Calculated properties

Within a mean-field microkinetic model on RPBE//rev-vdW-DF2 (worse than guessing on published processes), tungsten thermal ALD on the W(110) surface by alternating W(CO)6 and (CH3)2NNH2 pulses (doses: 10 Pa for 2 s then 100 Pa for 10 s, with 5 s purges) (remark: this model missed its lab check; the model has no sink for the precursor's carbon, so any that stays limits growth; saturation is unsure, as dense layers rebuild the surface; no growth of W, with solid C favoured; that may be false, as this functional puts deposition too far uphill) is found to have a net W growth per cycle (100 °C) of 0.00 atoms/nm², a net W growth per cycle (200 °C) of 0.00 atoms/nm², a net W growth per cycle (300 °C) of 0.00 atoms/nm² and a net W growth per cycle (400 °C) of 0.00 atoms/nm².

One impact of a neutral 25 eV H atom on Si(100)-(2×1), with one H on each dimer atom (incident along the normal, aimed at a point 0.1 Å from the highest Si atom, on a line that passes 0.58 Å from H 1.4 Å above the top and 0.10 Å from Si at the top, slab at 0 K) was studied in r2SCAN molecular dynamics (remark: not checked against measurements; the pseudopotentials make the closest collision's repulsion too low; a longer run might end differently; one trajectory, not a mean), where its number of the slab's bonds left broken equals 0.00.